Simulation summary

Cu4AuGe (space group Imma) / r2SCAN / width of the hyperbolic region: 0.00 eV / avg. Im ε_inter for λ from 800 to 2500 nm: 38
InPdTe₄ (space group C2/m) / r2SCAN+rVV10 / width of the hyperbolic region: 0.00 eV / avg. Im ε_inter for λ from 800 to 2500 nm: 47
Ba2Ir3ZnSn4 (space group P-4m2) / r2SCAN / width of the hyperbolic region: 0.00 eV / avg. Im ε_inter for λ from 800 to 2500 nm: 33
SrPdBi3 (space group Pmn21) / r2SCAN+rVV10 / width of the hyperbolic region: 0.00 eV / avg. Im ε_inter for λ from 800 to 2500 nm: 34